DFT results

[r²SCAN-D4//ωB97X-D3(BJ)] TiCl + F⁺ + 2e⁻ channel in the electron ionization of gas-phase TiFCl (remark: not checked against measurements): thermochemical threshold energy at 0 K = 23.92 eV
[rev-vdW-DF2//r²SCAN+rVV10] bare wurtzite ZnO(10-10), reaction Zn* + 2 Htfac(g) → Zn vacancy holding 2 H + Zn(tfac)2(g) (tfac = trifluoroacetylacetonate) at a top Zn atom (originally bonded to 3 O), 1.34 nm² cell (remark: r2SCAN+rVV10 missed its lab check on which materials etch): overall reaction energy per atom removed = -0.86 eV
[harmonic transition-state theory on r²SCAN+rVV10//rev-vdW-DF2] reaction Al(C2H5)2(EtCp)* → Al(C2H5)(EtCp)* + C2H5* on Al/Ir-terminated IrAl(110) (remark: the same calculation in rev-vdW-DF2 missed its lab check on barriers): log10 of the forward rate constant in s⁻¹ (200 °C) = 8.8, log10 of the forward rate constant in s⁻¹ (300 °C) = 9.6, log10 of the forward rate constant in s⁻¹ (400 °C) = 10.2, log10 of the backward rate constant in s⁻¹ (300 °C, per site at unit coverages) = 7.0, log10 of the reaction probability per collision from the gas (300 °C) = 0.0
[ωB97M-V//PBE0-D3(BJ)] the gas-phase reaction SiCl3(NiPr2) → SiHCl3 + iPrN=CMe2 (remark: not checked against measurements): activation enthalpy at 298 K (one step) = 273.6 kJ/mol, Gibbs energy of activation at 298 K and 1 bar (one step) = 275 kJ/mol, Gibbs energy of activation at 500 K and 1 bar (one step) = 276 kJ/mol, Gibbs energy of activation at 700 K and 1 bar (one step) = 276 kJ/mol
[harmonic transition-state theory on RPBE//rev-vdW-DF2] the reaction SiH2Cl* → SiHCl* + H* on Si-terminated NbSi2(10-12): log10 of the forward rate constant in s⁻¹ (200 °C) = 13.0, log10 of the forward rate constant in s⁻¹ (300 °C) = 13.1, log10 of the forward rate constant in s⁻¹ (400 °C) = 13.1, log10 of the backward rate constant in s⁻¹ (300 °C, per site at unit coverages) = 8.6
[transition-state theory with Eckart tunneling on ωB97M-V//ωB97X-D3(BJ)] GeH4 + Zn(C2H5)2 → GeH3CH2CH3 + ZnH(C2H5) (gas-phase ligand exchange) (remark: not checked against measurements): log10 of the reaction probability per collision (100 °C, high-pressure limit) = -26.2, log10 of the reaction probability per collision (200 °C, high-pressure limit) = -21.6, log10 of the reaction probability per collision (300 °C, high-pressure limit) = -18.6, log10 of the reaction probability per collision (400 °C, high-pressure limit) = -16.4
[r²SCAN-D4//ωB97X-D3(BJ)] reaction SiCl2(C2H4)(g) + e⁻ → SiCl(C2H4)⁻(g) + Cl(g) (remark: not checked against measurements): thermochemical threshold energy at 0 K = 2.38 eV
[B3LYP-D4/C-PCM with 12 explicit outer waters] [Ta(H2PO2)(OH)4(H2O)] (solvent: water), octahedral, singlet, ligand bound by 1 O; ligand, in any protonation state: hypophosphite: mean bond length from Ta to the ligand's O = 2.120 Å, mean bond length from Ta to hydroxide = 1.929 Å, mean bond length from Ta to water = 2.313 Å, number of hydrogen bonds donated to the outer waters = 5, number of hydrogen bonds accepted from the outer waters = 6
[r²SCAN+rVV10] free-standing ZrO2 slab (parent phase: tetragonal P42/nmc, orientation: (001), cation layers: 6), Miller indices referred to a 3.6 × 3.6 × 5.2 Å cell, 1 HCl adsorbed per 26 Å² surface cell on each side (remark: not checked against measurements; the film left that phase as it relaxed, and what it became depends on the search): excess stress per face along the cell's 5.08 Å edge (positive if tensile) = -5.67 N/m, excess stress per face perpendicular to the cell's 5.08 Å edge (positive if tensile) = -7.71 N/m, magnitude of the shear excess stress per face along the cell's 5.08 Å edge = 1.52 N/m
[HSE06 on r²SCAN geometries] amorphous In-Ga-Zn oxide (In:Ga:Zn = 1:3:2), Ga atom (bonded to 5 O; 3.91 Å from the defect) at an O vacancy (charge 0; the missing O was bonded to 2 In, 1 Ga and 1 Zn; nearest metals In at 1.4 Å, Ga at 1.6 Å, In at 2.5 Å, Zn at 2.6 Å and Ga at 3.7 Å) (remark: such values missed their lab check; a learned potential made the glass; the sign means little, as η is near 1): quadrupole coupling C_Q of ⁷¹Ga = -11.2 MHz
[r²SCAN+rVV10] polar Pca2₁ ZrO2 with cation-site fractions of 12.5% Al and 12.5% Ta, fully relaxed, single Zr24Al4Ta4O64 SQS: mean Bader charge of Al = 2.60 e, mean Bader charge of Zr = 2.69 e, mean Bader charge of Ta = 3.03 e, mean Bader charge of O = -1.36 e
[ωB97X-D3(BJ)] gas-phase abstraction Ir(EtCp)(cod) + OH → Ir(cyclo[CH2CH2CHCHCH2CHCHCH])(EtCp) + H2O, cod: 1,5-cyclooctadiene: Hirshfeld charge on the Ir in the first product = 0.19 e, O-H distance (new bond in the second product) = 0.96 Å, O-H Mayer bond order (new bond in the second product) = 1.00, Hirshfeld charge on the O in the second product = -0.33 e
[harmonic transition-state theory on rev-vdW-DF2] reaction Ti(CH3CH(CH3)OH)(CH3CH(CH3)O)(NH)* → Ti(CH3CH(CH3)O)(NH)* + CH3CH(CH3)OH* on N/Ti-terminated TiN(100) (remark: this method missed its lab check on barriers; a lower minimum than the products' lies just after the saddle): log10 of the backward rate constant in s⁻¹ (300 °C, per site at unit coverages) = 11.6
[r²SCAN+rVV10] Si30B8O72 model of borosilicate glass with four B for every 15 Si, reaction Si-O + HF → Si-F + H-O of one molecule with one Si-O bond, lowest-lying among such bonds considered (remark: barely checked against measurements; the glass is a bond-switching model; probably about 0.2 eV too low, to judge by coupled cluster on molecules): transition-state energy (relative to the free gas and the empty glass) = 0.54 eV
[rev-vdW-DF2] adsorbed CH3 on Al-terminated Al3Ti(110) (remark: this method missed its lab check): adsorption energy (negative if bound) = -1.94 eV, formation energy (against CH4(g) and H2(g)) = 0.52 eV
[BEEF-vdW on rescaled rev-vdW-DF2 geometries] F substituting for one Si atom at a depth of 5.0 Å in Ni/Si-terminated NiSi(010), c > a > b cell setting (remark: the same calculation in rev-vdW-DF2 missed its lab check on pure metals): substitution energy (F taken from gaseous HF minus ½ H2, Si returned to solid Si) = 2.63 eV
[GGA-PBEsol] Ni segregant at the N-terminated Cu(111)/TiN(111) coincidence interface, 1 solute per 0.66 nm², 4:3 surface unit cell match, twist angle 30°, TiN strain -2.4% and -2.4% (remark: the same calculation in r2SCAN missed its lab check; an idealized interface, with no sites tried inside the TiN): Rice-Wang change in the work of separation per solute atom (negative if embrittling) (solute on the TiN fracture surface) = -0.12 eV
[scalar-relativistic r²SCAN] an isolated pair of neutral Cr and Se atoms, lowest electronic state found, the interaction energy over the bare nuclei's repulsion (remark: not checked against measurements): screening function (1.2 Å apart) = 0.00446, screening function (1.3 Å apart) = 0.00305, screening function (1.4 Å apart) = 0.00199, screening function (1.5 Å apart) = 0.00121, screening function (1.6 Å apart) = 0.000634, screening function (1.8 Å apart) = -7.66e-05
[HSE06] alpha-quartz SiO2, carbon–hydrogen defect pair (C_O–H_i), lowest formation energy configuration for each q (remark: the supercell may bias an open shell's anisotropy; not checked against measurements): slope of the formation energy with tensile biaxial strain in the (001) plane (charge 0) = -41 meV/%, slope of the formation energy with tensile strain under uniaxial stress along [100] (charge 0, minimum over orientations) = -40 meV/%, slope of the formation energy with tensile strain under uniaxial stress along [100] (charge 0, maximum over orientations) = -6 meV/%
[B2GP-PLYP-D3(BJ)//ωB97X-D3(BJ)] gaseous WHCl4⁻, triplet, anion of: tetrachlorohydridotungsten (remark: the singlet is spin-contaminated, so the true gap is probably about twice this): electronic energy of the singlet relative to the triplet = 0.34 eV
[r²SCAN] Si, vacancy–oxygen defect pair (v_Si–O_i), total spin moment of 1 μB in the +1 charge state and 0 μB in the 0 charge state (remark: one charge would lose its carrier to a band; this method missed its lab check): transition level above valence band (+1/0) = -0.10 eV, transition level below conduction band (+1/0) = 0.87 eV
[r²SCAN+rVV10 on rev-vdW-DF2 geometries] clean platinum (111) surface, ordered monolayer of the thiol C18H38S (R-SH → RS* + ½ H2, R = octadecyl), coverage 3.75 molecules nm⁻², 1 per surface cell (remark: this kind of calculation missed its lab check; such changes were mostly too negative): change in work function on coating = -2.08 eV
[r²SCAN+rVV10//rev-vdW-DF2] the reaction Ru(EtCp)2* → Ru(cyclo[C(CH2CH3)CCHCHCH])(EtCp)* + H* on Ru(10-15) (remark: this method puts whole depositions too far uphill): reaction energy (each species adsorbed separately) = -2.35 eV
[rev-vdW-DF2] C in place of one Pd atom 1.9 Å below the Pd(100) surface, C relaxes off the site (remark: metastable, as a structure with a displaced host atom lies lower): height of C above the clean surface's top atoms = 0.26 Å, displacement of C from the lattice site = 2.19 Å, distance from C to the nearest Pd = 1.96 Å, Bader charge of C = -0.25 e, largest displacement of a host atom = 0.05 Å
[LDA] Sr:ZrO2 in the antipolar Pbca phase, 3.12 cation% Sr, with compensating V_O on 1.56% of O sites, Zr31SrO63 SQS supercell, one configuration, matched to the polar phase's (111) plane at 0% biaxial strain, own lowest-energy orientation (remark: not checked against measurements): shortest edge of the pseudocubic cell = 5.006 Å, middle edge of the pseudocubic cell = 5.058 Å, longest edge of the pseudocubic cell = 5.224 Å
[LAK on r²SCAN geometries] amorphous InGaZnO4 of low density (5.24 g/cm³), O atom (bonded to 2 In and 1 Ga; to 1 In, 1 Ga and 1 Zn without the defect; 3.64 Å from the defect) at interstitial H (charge -1; as a hydroxyl; nearest metals Zn at 2.5 Å, Ga at 2.7 Å, In at 2.9 Å, Ga at 3.3 Å and Ga at 3.6 Å) (remark: such values missed their lab check; a learned potential made the glass; metals trap two of the electrons, and in HSE06 such forms are almost never as stable as charge +1; includes a lasting rearrangement of the glass; the sign means little, as η is near 1): quadrupole coupling C_Q of ¹⁷O = -3.76 MHz
[r²SCAN ΔSCF] amorphous HfO2 between TiN(001) electrodes, Ti atom (bonded to 5 N at 2.03 to 2.14 Å; 2.1 Å from the defect's centre; in the electrode's outer plane) at an O vacancy (2.0 Å into the amorphous HfO2 from the electrode's outer plane) in a stack (remark: atoms' shifts narrowly missed their lab check; one small model of the interface; the stack has a lower, rebuilt form): core-level Ti 2p binding-energy shift (relative to the same atom without the defect) = -0.49 eV
[HSE06] InP, rhodium on the indium site (remark: less sure for a partly filled d or f shell): transition level above valence band (+1/0) = 0.56 eV, transition level below conduction band (+1/0) = 0.86 eV, transition level above valence band (0/-1) = 0.90 eV, transition level below conduction band (0/-1) = 0.52 eV; vs measured: InP (F-43m): defect level above the valence band = 0.73 eV (for Rh, single acceptor, substitutional on cation site, hole trap, approximate, deep level transient spectroscopy)
[LDA] tetragonal HfO2:Si (P42/nmc, Si at 12.5% of cations), fully relaxed, single Hf28Si4O64 SQS (remark: not checked against measurements; the tetragonal cell is distorted, and is tetragonal only on average; the cell is held, and may deform if free): mean optical permittivity = 4.95
[GGA-PBEsol] polar orthorhombic (Pca21) Hf0.5Zr0.5O2 with La on 6.25% of the cation sites, Si on 3.12% of the cation sites and compensating vacancies on 1.56% of the O sites, stress-free, one quasi-random Zr15Hf14La2SiO63 cell, uniform polarization reversal with oxygen crossing the cation planes, through Pbcm (remark: not checked against measurements; includes an atom's hop to another site): switching barrier = 130.9 meV per formula unit, energy of the reversed state relative to the start, with the dopants left in place = 3.6 meV per formula unit, spontaneous polarization (half the charge switched along c) = 71.2 μC/cm²
[r²SCAN + Boltzmann transport with a constant relaxation time] Sc5Si3 [P6_3/mcm], r2SCAN lattice parameters and atomic positions (remark: this method missed its lab check on Hall coefficients for a constant mean free path): ordinary weak-field Hall coefficient at 295 K (negative if electron-like) (field along a) = -8.07 ×10⁻¹⁰ m³/C, ordinary weak-field Hall coefficient at 295 K (negative if electron-like) (field along c) = -8.32 ×10⁻¹⁰ m³/C, ordinary weak-field Hall coefficient at 295 K (negative if electron-like) (averaged over directions) = -8.15 ×10⁻¹⁰ m³/C
[rev-vdW-DF2] CH3F/t-WSi2(112) (Si-terminated): C-H bond length within the adsorbate = 1.10 Å, C-F bond length within the adsorbate = 1.41 Å